Relaxed structures from a DFT study of one Ca atom on free-standing monolayer 1T-PtS2 with one S vacancy in the upper face

They can include metastable forms and reference structures, such as a clean host or a free molecule. Learned potentials proposed many of the starting structures, and made any amorphous part.

A slab (CaPt16S31), relaxed in r2SCAN+rVV10:
48
Lattice="14.0943 0 0 -7.0471 12.206 0 0 0 16" pbc="T T F"
S -0.005 2.023 6.388
S 3.697 2.137 6.351
S 10.397 2.135 6.354
S -1.774 5.081 6.445
S 1.771 5.081 6.444
S 7.046 7.939 6.354
S -3.537 8.132 6.444
S -0.002 8.139 6.434
S 3.532 8.133 6.445
S -5.299 11.195 6.386
S -1.764 11.203 6.443
S 1.76 11.202 6.445
S 5.293 11.197 6.392
S 7.046 2.031 6.481
S 5.279 5.09 6.481
S 8.812 5.09 6.482
Pt 1.732 1.003 7.592
Pt 12.363 0.999 7.608
Pt 7.044 10.209 7.602
Pt 5.282 1.026 7.709
Pt 8.81 1.025 7.709
Pt -0.003 4.059 7.66
Pt 3.528 4.065 7.709
Pt 7.046 4.07 7.715
Pt 10.564 4.064 7.71
Pt -1.766 7.12 7.686
Pt 1.762 7.12 7.686
Pt 5.291 7.12 7.71
Pt 8.8 7.12 7.71
Pt -3.535 10.178 7.659
Pt -0.002 10.176 7.686
Pt 3.53 10.178 7.662
S 3.451 0.003 8.901
S 10.636 0.003 8.905
S 1.727 2.99 8.901
S 12.364 2.993 8.906
S -0.002 6.097 8.927
S -1.77 9.16 8.927
S 1.765 9.159 8.928
S 5.319 9.214 8.904
S 8.771 9.216 8.904
S 5.284 3.053 8.967
S 8.808 3.052 8.968
S -3.509 6.114 8.969
S 3.505 6.114 8.969
S 7.045 6.105 8.968
S -0.002 12.189 8.968
Ca 0.028 0.007 9.649

A slab (CaPt16S31), relaxed in r2SCAN+rVV10:
48
Lattice="14.0943 0 0 -7.0471 12.206 0 0 0 16" pbc="T T F"
S 3.816 2.2 6.275
S -0.03 2.025 6.427
S 1.761 5.083 6.446
S 7.051 7.95 6.373
S -0.029 8.141 6.448
S 3.514 8.124 6.445
S -5.351 11.225 6.404
S 5.237 11.197 6.4
S 7.049 2.03 6.495
S 10.514 2.071 6.464
S -1.782 5.083 6.476
S 5.296 5.09 6.474
S 8.827 5.104 6.515
S -3.557 8.149 6.474
S -1.79 11.207 6.459
S 1.736 11.203 6.461
Pt 1.702 1.041 7.617
Pt 6.961 10.209 7.587
Pt 5.296 1.042 7.714
Pt 8.816 1.017 7.736
Pt 12.354 0.97 7.657
Pt -0.007 4.064 7.685
Pt 3.541 4.08 7.693
Pt 7.055 4.07 7.725
Pt -1.784 7.127 7.709
Pt 1.744 7.119 7.693
Pt 5.28 7.11 7.706
Pt 8.79 7.123 7.745
Pt -3.568 10.2 7.676
Pt -0.028 10.178 7.7
Pt 3.495 10.168 7.675
Pt 10.581 4.051 7.751
S 3.443 0.043 8.903
S 1.756 3.017 8.89
S -0.013 6.105 8.944
S -1.8 9.174 8.943
S 1.735 9.153 8.941
S 5.278 9.199 8.912
S 8.725 9.244 8.93
S -1.718 2.991 8.956
S 8.81 3.044 8.997
S 5.288 3.067 8.96
S -3.519 6.109 8.997
S 3.493 6.12 8.971
S 7.028 6.101 8.981
S -0.003 12.189 8.987
S 3.57 12.175 8.953
Ca -6.391 11.884 9.725

A slab (CaPt16S31), relaxed in r2SCAN+rVV10:
48
Lattice="14.0943 0 0 -7.0471 12.206 0 0 0 16" pbc="T T F"
S 10.275 2.206 6.274
S 0.034 2.025 6.429
S -1.759 5.085 6.449
S 7.045 7.961 6.381
S -3.512 8.126 6.447
S 0.03 8.143 6.449
S -5.235 11.199 6.401
S 5.351 11.224 6.401
S 7.047 2.034 6.496
S 3.587 2.076 6.461
S 1.783 5.085 6.478
S 5.269 5.108 6.517
S 8.801 5.094 6.477
S 3.559 8.151 6.475
S -1.734 11.205 6.462
S 1.791 11.21 6.46
Pt 12.393 1.04 7.614
Pt 7.134 10.211 7.586
Pt 1.743 0.971 7.662
Pt 5.28 1.02 7.736
Pt 8.799 1.045 7.714
Pt 0.009 4.065 7.686
Pt 7.041 4.074 7.727
Pt 10.555 4.082 7.696
Pt -1.742 7.121 7.695
Pt 1.785 7.129 7.711
Pt 5.306 7.126 7.747
Pt 8.815 7.114 7.709
Pt -3.493 10.171 7.676
Pt 0.029 10.181 7.701
Pt 3.569 10.203 7.676
Pt 3.516 4.054 7.752
S 10.653 0.044 8.903
S 12.34 3.016 8.889
S 0.015 6.107 8.946
S -5.276 9.205 8.915
S -1.734 9.155 8.943
S 1.801 9.177 8.944
S 5.37 9.249 8.933
S 1.722 2.993 8.956
S 5.286 3.046 8.998
S 8.808 3.069 8.962
S -3.492 6.124 8.973
S 3.521 6.112 8.998
S 7.067 6.104 8.984
S -3.566 12.177 8.954
S 0.004 12.191 8.989
Ca 6.398 11.898 9.726

A slab (CaPt16S31), relaxed in r2SCAN+rVV10:
48
Lattice="14.0943 0 0 -7.0471 12.206 0 0 0 16" pbc="T T F"
Ca 7.045 9.909 5.997
S 7.045 7.521 7.044
S -3.524 8.154 7.43
S 3.519 8.154 7.43
S 7.045 2.009 7.489
S -0.002 2.066 7.521
S 3.599 2.092 7.47
S 10.49 2.092 7.47
S 5.254 5.008 7.452
S 8.835 5.008 7.452
S -1.772 5.093 7.491
S 1.767 5.093 7.491
S -0.003 8.152 7.467
S -1.769 11.205 7.493
S 1.764 11.205 7.493
S -5.313 11.259 7.543
S 5.308 11.259 7.543
Pt 5.288 7.086 8.621
Pt 8.801 7.086 8.621
Pt 1.728 1.078 8.721
Pt 12.362 1.078 8.721
Pt 7.045 4.044 8.711
Pt -0.002 4.104 8.747
Pt -1.769 7.141 8.713
Pt 1.764 7.141 8.713
Pt -3.54 10.174 8.716
Pt -0.003 10.183 8.731
Pt 3.535 10.174 8.716
Pt 5.263 1.016 8.757
Pt 8.826 1.016 8.757
Pt 3.518 4.071 8.757
Pt 10.572 4.071 8.757
Pt 7.045 10.3 8.822
S 7.045 6.101 9.891
S 5.345 9.139 9.89
S 8.744 9.139 9.89
S 3.47 0.007 9.987
S 10.62 0.007 9.987
S -1.733 3.048 10.003
S 1.728 3.048 10.003
S 5.286 3.056 9.994
S 8.803 3.056 9.994
S -3.555 6.158 9.96
S -0.003 6.151 9.973
S 3.55 6.158 9.96
S -1.791 9.175 9.954
S 1.785 9.175 9.954
S -0.002 12.202 9.997

A slab (CaPt16S31), relaxed in r2SCAN+rVV10:
48
Lattice="14.0943 0 0 -7.0471 12.206 0 0 0 16" pbc="T T F"
Ca -0.019 3.911 5.916
S 10.224 2.237 7.325
S 3.649 2.097 7.504
S -1.785 5.082 7.546
S 1.781 5.077 7.542
S 7.049 8.043 7.538
S 0.006 8.15 7.543
S 0.006 1.938 7.643
S 7.033 2.048 7.566
S 5.291 5.093 7.571
S 8.778 5.104 7.563
S -3.529 8.142 7.573
S 3.535 8.144 7.57
S -5.286 11.195 7.616
S -1.75 11.207 7.583
S 1.765 11.203 7.567
S 5.316 11.208 7.621
Pt 1.789 0.977 8.821
Pt 5.293 1.022 8.836
Pt 8.803 1.033 8.795
Pt -0.009 4.039 8.846
Pt 3.532 4.05 8.823
Pt 7.041 4.078 8.824
Pt 10.534 4.064 8.788
Pt -1.755 7.136 8.804
Pt 1.763 7.136 8.803
Pt 5.293 7.14 8.83
Pt 8.804 7.131 8.831
Pt -3.514 10.172 8.826
Pt 0.01 10.18 8.818
Pt 3.532 10.185 8.817
Pt 7.065 10.193 8.805
Pt 12.371 0.96 8.858
S 10.603 0.031 10.02
S 12.306 2.996 10.029
S 8.82 3.068 10.038
S 1.753 3.011 10.076
S 5.27 3.067 10.068
S -3.503 6.114 10.081
S 0 6.096 10.062
S 3.514 6.112 10.072
S 7.048 6.116 10.078
S -1.747 9.125 10.056
S 1.764 9.13 10.051
S -5.288 9.193 10.078
S 5.309 9.193 10.061
S -3.554 12.194 10.08
S 0.016 12.193 10.084

A slab (CaPt16S31), relaxed in r2SCAN+rVV10:
48
Lattice="14.0943 0 0 -7.0471 12.206 0 0 0 16" pbc="T T F"
Ca -0.001 0.001 5.999
S 3.707 2.142 7.355
S 10.382 2.143 7.355
S 7.045 7.925 7.355
S 7.045 2.037 7.475
S -0.002 2.071 7.517
S -1.768 5.101 7.497
S 1.763 5.102 7.497
S 5.284 5.086 7.475
S 8.805 5.086 7.474
S -3.514 8.128 7.497
S -0.002 8.139 7.5
S 3.511 8.129 7.497
S -5.256 11.172 7.518
S -1.749 11.185 7.497
S 1.746 11.187 7.497
S 5.253 11.173 7.518
Pt 1.743 1.008 8.686
Pt 5.283 1.025 8.725
Pt 8.807 1.025 8.726
Pt 12.346 1.01 8.685
Pt -0.002 4.098 8.746
Pt 3.526 4.066 8.725
Pt 7.045 4.07 8.722
Pt 10.563 4.066 8.725
Pt 5.289 7.119 8.726
Pt 8.801 7.119 8.725
Pt -3.501 10.159 8.747
Pt 3.498 10.16 8.746
Pt 7.046 10.19 8.685
Pt -1.764 7.121 8.756
Pt 1.76 7.122 8.756
Pt -0.002 10.173 8.756
S 3.478 0.028 9.951
S 7.044 0.003 10.001
S 10.612 0.029 9.952
S 1.761 3.002 9.951
S 12.329 3.002 9.951
S 5.283 3.053 9.967
S 8.806 3.054 9.968
S -0.002 6.09 9.997
S 3.523 6.103 10.001
S 7.045 6.104 9.967
S 10.567 6.103 10.001
S -1.775 9.162 9.998
S 1.772 9.163 9.997
S 5.328 9.18 9.952
S 8.762 9.18 9.952

A slab (CaPt16S31), relaxed in r2SCAN+rVV10:
48
Lattice="14.0943 0 0 -7.0471 12.206 0 0 0 16" pbc="T T F"
S 0.588 2.511 6.424
S 5.166 10.442 6.425
Ca 13.049 0.604 6.801
S 3.711 2.124 6.752
S 5.374 5.035 6.834
S 1.834 5.165 6.814
S 7.063 7.931 6.752
S 3.491 8.035 6.815
S -5.353 11.228 6.754
S -1.791 5.134 6.927
S -3.55 8.146 6.857
S -0.014 8.146 6.885
S -1.783 11.207 6.857
S 1.706 11.19 6.928
S 7.121 2.022 6.964
S 8.856 5.028 6.964
S 10.729 1.943 7.439
Pt 1.824 1.097 7.906
Pt 7.009 10.078 7.906
Pt 5.274 1.024 8.128
Pt 3.565 4.075 8.069
Pt 0.088 4.192 8.056
Pt 1.761 7.12 8.126
Pt 5.301 7.081 8.069
Pt 8.798 7.127 8.128
Pt -1.786 7.17 8.145
Pt 3.461 10.033 8.056
Pt -3.584 10.206 8.061
Pt -0.055 10.168 8.145
Pt 7.074 4.053 8.187
Pt 8.767 0.941 8.301
Pt 10.616 4.143 8.3
S 3.401 0.036 9.279
Pt 11.81 1.319 9.328
S 1.796 3.061 9.264
S 3.535 6.096 9.346
S 5.294 9.121 9.265
S 8.717 9.243 9.279
S 5.274 3.051 9.385
S 7.042 6.113 9.385
S -3.535 6.203 9.435
S -0.02 6.154 9.411
S 1.707 9.146 9.411
S -1.849 9.205 9.361
S -0.092 12.166 9.435
S 8.791 3.062 9.547
S -1.54 3.414 9.575
S 3.321 11.833 9.576

A slab (CaPt16S31), relaxed in r2SCAN+rVV10:
48
Lattice="14.0943 0 0 -7.0471 12.206 0 0 0 16" pbc="T T F"
S 3.76 2.154 6.304
S 7.062 7.879 6.309
S -0.02 2.042 6.396
S 10.524 2.061 6.443
S -1.774 5.086 6.448
S 1.774 5.087 6.424
S -3.547 8.146 6.448
S -0.014 8.145 6.427
S 3.528 8.125 6.424
S -5.344 11.223 6.389
S -1.782 11.204 6.447
S 1.755 11.199 6.447
S 5.266 11.201 6.394
S 7.057 2.015 6.484
S 5.304 5.076 6.453
S 8.831 5.089 6.485
Pt 12.377 0.989 7.637
Pt 1.705 1.056 7.585
Pt 6.983 10.201 7.582
Pt 5.294 1.031 7.709
Pt 8.835 1.011 7.722
Pt 10.59 4.049 7.723
Pt 0.001 4.074 7.66
Pt 3.546 4.074 7.677
Pt 7.064 4.059 7.706
Pt -1.774 7.129 7.684
Pt 1.757 7.122 7.671
Pt 5.292 7.098 7.677
Pt 8.801 7.107 7.711
Pt -3.561 10.194 7.658
Pt -0.014 10.178 7.684
Pt 3.518 10.167 7.659
S 3.436 0.031 8.898
S -1.705 3.004 8.934
S 1.75 3.025 8.881
S 5.293 3.062 8.95
S -0.003 6.111 8.922
S 3.503 6.115 8.948
S -1.79 9.171 8.922
S 1.752 9.152 8.922
S 5.3 9.178 8.882
S 8.737 9.217 8.9
S 3.592 12.179 8.934
S 8.825 3.042 8.976
S -3.505 6.105 8.971
S 7.041 6.091 8.951
S 0.007 12.189 8.971
Ca -6.409 11.84 9.696

A slab (CaPt16S31), relaxed in r2SCAN+rVV10:
48
Lattice="14.0943 0 0 -7.0471 12.206 0 0 0 16" pbc="T T F"
S 3.723 2.168 6.321
S 10.329 2.189 6.292
S -0.002 1.964 6.396
S -1.765 5.061 6.449
S -3.529 8.124 6.448
S 0.001 8.12 6.43
S 7.045 8.09 6.449
S -5.284 11.163 6.398
S -1.754 11.198 6.426
S 1.755 11.199 6.427
S 5.292 11.17 6.406
S 7.042 2.054 6.454
S 1.763 5.06 6.453
S 5.266 5.103 6.488
S 8.818 5.103 6.482
S 3.529 8.129 6.452
Pt 1.77 0.942 7.586
Pt 12.327 0.95 7.595
Pt 7.054 10.222 7.643
Pt 5.299 1.033 7.681
Pt 8.789 1.035 7.677
Pt -0.003 4.024 7.664
Pt 3.536 4.067 7.716
Pt 7.043 4.087 7.706
Pt 10.549 4.072 7.707
Pt -1.76 7.105 7.686
Pt 1.76 7.106 7.688
Pt 5.292 7.148 7.726
Pt 8.8 7.144 7.722
Pt -3.515 10.166 7.662
Pt 0.001 10.167 7.674
Pt 3.518 10.172 7.665
S 10.595 0.008 8.882
S 1.742 2.957 8.908
S 12.34 2.964 8.901
S 8.793 3.054 8.948
S -0.001 6.072 8.927
S -1.754 9.146 8.925
S 1.756 9.148 8.925
S -5.293 9.224 8.94
S 5.299 9.227 8.94
S -3.552 12.202 8.888
S 5.297 3.051 8.954
S -3.514 6.119 8.972
S 3.513 6.118 8.975
S 7.047 6.121 8.977
S -0.002 12.182 8.95
Ca -0.015 0.774 9.708
